Task: estimate the DFT-r2SCAN result for monoclinic Cd$_{3}$Pb$_{2}$Si$_{2}$Sr$_{2}$Zn [C2, monoclinic].
Answer: mean distance between the lead site and the 5 closest atoms 2.967 angstrom